Calculated properties

1. monoclinic Ag3Sr2BaO6 [C2/m, No. 12]: r²SCAN+rVV10 (remark: doubtful: it includes the strain energy of another functional's geometry) mixing energy relative to SrAgO2 and BaAgO2 in the P4/mmm structure 7.325 meV/atom